Simulation summary

## Hf(HBr)NBr2* → HfNBr2* + HBr* on Hf/N-terminated HfN(100)
rev-vdW-DF2 results
remark: freeing the products takes more than this barrier; a reactant or product has no intact minimum
TS Hf···Br distance (bond cleavage): 3.91 Å
imaginary frequency of the transition state (magnitude, rigid slab): 28 cm^-1
net Bader charge of the adsorbate at the transition state: -0.94 e
ZPE correction to the forward barrier: 0.01 eV

## conversion of HfBr4* and H* to HfBr3* and HBr* on the Si-terminated (210) facet of HfSi (unit cell with b < c < a)
rev-vdW-DF2 results
remark: the saddle is only one stage's, and another may be higher; DFT didn't follow the whole path
TS Hf···Br distance (bond cleavage): 2.57 Å
Br-H separation at the saddle point for the nascent bond: 2.54 Å
imaginary frequency of the transition state (magnitude, rigid slab): 139 cm^-1
net Bader charge of the adsorbate at the transition state: -0.20 e
ZPE correction to the forward barrier: -0.01 eV